Simulation summary

DFT (r2SCAN) run on La2Sc in P-62m, no. 189 finished: electrons per atom (filled shells, La 5d) = 2.5, band centre from the Fermi level (filled shells, La 5d) = -1.07 eV, electrons per atom (filled shells, La 4f) = 0.1, band centre from the Fermi level (filled shells, La 4f) = -0.60 eV, electrons per atom (filled shells, Sc 3d) = 1.6, band centre from the Fermi level (filled shells, Sc 3d) = -0.75 eV
DFT (r2SCAN) run on Ag4Mg7Sr3 in C2/m, no. 12 finished: formation energy = -0.18 eV per atom
DFT (r2SCAN) run on ScNi2Zn4 in I4/mmm finished: wavelength (dip in reflectance) = 550 nm, reflectance (dip in reflectance) = 47 %
DFT (r2SCAN) run on Rh5Zn4In in P4/mmm finished: states at the Fermi level = 0.41 per eV per atom